First-principles data

When WAl31Bi16P16 [C2] is calculated with r²SCAN+rVV10 (remark: the magnetic order is undecided), the magnetic moment per atom is 0.0 μB per atom.
When triclinic Ag$_{24}$FeSb$_7$O$_{32}$ [P1] is calculated with HSEsol (remark: the magnetic order is undecided), the magnetic moment per atom is 0.0 μB per atom.
When triclinic Cu$_8$Ga$_7$NbO$_{16}$ [P1] is calculated with r2SCAN, the magnetic moment per atom is 0.0 μB per atom.
When rock-salt ScBi is calculated with r²SCAN+rVV10, the magnetic moment per atom is 0.0 μB per atom.
We ran r2SCAN on triclinic Y$_2$MoO$_3$(SeO$_3$)$_3$ [P-1] and found that its magnetic moment per atom is 0.0 μB per atom.
When tetragonal Hg$_3$BeS$_4$ [I-42m] is calculated with HSE06+D3, the magnetic moment per atom is 0.0 μB per atom.
We ran r2SCAN on cubic ScTaRu$_2$ [Fm-3m] and found that its magnetic moment per atom is 0.0 μB per atom.
We ran r²SCANh on tetragonal ZrCd$_8$Sn$_3$Ge$_4$P$_{16}$ [I-4] and found that its magnetic moment per atom is 0.0 μB per atom.
When tetragonal AgCu$_{23}$Ta$_8$Se$_{32}$ [P-42m] is calculated with r²SCANh, the magnetic moment per atom is 0.0 μB per atom.
When rhombohedral MgGeI$_2$Br$_2$ [R-3m] is calculated with HSE06+D3, the magnetic moment per atom is 0.0 μB per atom.
We ran r2SCAN on tetragonal Tc$_3$FeGa$_4$ [P4/mmm] (remark: the magnetic order is undecided) and found that its magnetic moment per atom is 0.7 μB per atom.
When tetragonal CaSn$_4$Te$_5$ [I4/mmm] is calculated with r2SCAN, the magnetic moment per atom is 0.0 μB per atom.